Computed values

Task: estimate the r²SCAN result for ScTaO<sub>4</sub> (space group #15).
Answer: mean distance from the Sc site to its 8 nearest neighbours 2.243 Å

Q: What does r²SCAN give for ScBiO<sub>4</sub> (space group #13)?
A: The mean distance from the Sc site to its 8 nearest neighbours is 2.402 Å.